DFT results

HSE06@PBE predicts that the (110) surface of CsKS (F-43m) (13.7 Å film) has a CBM depth below vacuum of 1.31 eV.

LDA predicts that Ge(Si) (site 2 of 2) in Co₄HfZrSi₄ (P4/mmm) (25% Ge) has an average DOS within approximately ±0.4 eV of the Fermi level of 0.623 states/eV per atom.

LDA predicts that SrLi₄CTe(112̄0) (R3m) (10.6 Å film) (remark: doubtful: the cells may differ in a second way, such as a distortion that only some of them made, so their differences needn't come from the stated change) has a CBM depth below vacuum of 2.19 eV.

PET-OMAD-S+D3(BJ) (machine-learned potential) predicts that Znᵢ⁰ in Zn₃S₂Se (Cm) (under +1.2% of biaxial strain in the (11-20) plane ({110} on the underlying cubic axes), 24-atom cell, from the pure elements) has a ΔEf of 2.60 eV.

PBEsol predicts that Ga₄AlSb₅(112̄0) (R3m) (4.3 Å film) has a surface energy of 0.48 J/m².

PBE predicts that MgC2 (I4/mmm) has a formation energy from the elements of 0.36 eV per atom. Measurements on MgC2 (P42/mnm) find a formation enthalpy of 21 kcal/mol (298 K).

r2SCAN gives Sc₃In₂N₅ (C2/m) an average nearest-neighbor distance around In (CN = 6) of 2.322 Å.

PBE predicts that Bi2O2Te (I4/mmm) has an average volume per atom of 20.9 Å³ per atom.